Within r2SCAN, Zn3Rh3O8 (R-3m) is found to have a plasma frequency of 0.58 eV, a rms Fermi velocity of 0.95 ×10⁵ m/s, a resistivity times mean free path of 148 ×10⁻¹⁶ Ω m², a lowest plasma frequency of 0.14 eV, a highest plasma frequency of 0.70 eV and a resistivity times mean free path along best axis of 101 ×10⁻¹⁶ Ω m².

Within r²SCAN with spin–orbit coupling, ZrFe4Au (F-43m, No. 216) is found to have an orbital moments (spins along a, Zr) of -0.026 μB, an orbital moments (spins along a, Fe) of 0.040 μB and an orbital moments (spins along a, Au) of 0.048 μB.

Within r²SCAN+U, Cs2UOCl5 (I4mm, No. 107) is found to have a site moments (U) of 0.79 μB and a site moments (O) of -0.06 μB.

Within r2SCAN, Cu6AuGe2 (P-62m, No. 189) is found to have a mean Bader charge (Cu) of 0.13 e, a mean Bader charge (Au) of -0.56 e and a mean Bader charge (Ge) of -0.11 e.

Within r²SCAN+rVV10, 121Sb Mössbauer spectroscopy of AuBi2Sb2 (C2/m, No. 12) is found to have an isomer shift against InSb (Sb) of -2.34 mm/s, a quadrupole coupling (Sb) of 2.81 mm/s, a field gradient Vzz (Sb) of -6.40 ×10²¹ V/m² and a field gradient's asymmetry (Sb) of 0.18.

Within r²SCAN+U, Co3O2F4 (C2/m, No. 12) is found to have a mean Bader basin volume (Co) of 8.3 Å³, a mean Bader basin volume (O) of 12.6 Å³ and a mean Bader basin volume (F) of 11.9 Å³.

Mg5AgIn (P4/mmm, No. 123) was studied in r2SCAN, where its unscreened plasma energy of free electrons equals 7.22 eV, its lowest plasmon equals 10.44 eV, its plasmonic quality −ε1/ε2 at 633 nm equals 1.7, its sunlight absorbed by an opaque piece equals 17 %, its daylight through a 10 nm film equals 22 % and its width of hyperbolic range equals 0.00 eV.

Within r²SCAN shifted to the HSE06 gap, tin(IV) selenite (Pa-3, No. 205) is found to have a refractive index at long wavelengths of 1.81, an electronic permittivity of 3.28, a refractive index at 589 nm of 1.84, a Abbe number of 37, an onset of direct absorption at 1 per μm of 4.88 eV and a computed onset above band gap of 0.19 eV.

Pd9AuIn2 (P4/mmm, No. 123) was studied in r2SCAN, where its mean Bader charge (Pd) equals -0.17 e, its mean Bader charge (Au) equals -0.16 e and its mean Bader charge (In) equals 0.86 e.

GePH (Cmc21, No. 36) was studied in r²SCAN+rVV10, where its electron mass (along c) equals 0.23 m_e, its electron mass (along a) equals 0.25 m_e and its electron mass (along b) equals 0.49 m_e.

Within r2SCAN, HfTiSbP (P-3m1, No. 164) is found to have a reflectance (450 nm) of 46 %, a reflectance (550 nm) of 45 %, a reflectance (633 nm) of 47 % and a reflectance (650 nm) of 47 %.

Within r2SCAN, SmVO4 (I41/a) is found to have a mean electron effective mass of 3.10 m_e.

CsLaGeI6 (P312, No. 149) was studied in r²SCAN+rVV10, where its nearest neighbours (Ge–I) equals 3.01 Å, its nearest neighbours (La–I) equals 3.17 Å and its nearest neighbours (Cs–I) equals 3.75 Å.

Within r2SCAN, ScZr2Ni3 (P4/mmm, No. 123) is found to have a computed band gap of 0.00 eV.

Ca2ThNpAs4 (P2/m, No. 10) was studied in r²SCAN+rVV10, where its volume equals 26.5 Å³/atom.

Ti3CuAl2C (Fd-3m, No. 227) was studied in r2SCAN, where its wavelength (dip in reflectance) equals 420 nm and its reflectance (dip in reflectance) equals 45 %.